Computed values

Q: What does HSE give for vanadium at the Sc position in rock-salt ScS (on 1 of 16 sublattice sites)?
A: The density of states within about 0.4 eV of the Fermi level is 0.380 states/eV per atom, the spin polarisation near the Fermi level is -3.99 %, the net spin moment of the cell is 2.327 μB and the largest spin moment on one atom is 2.545 μB.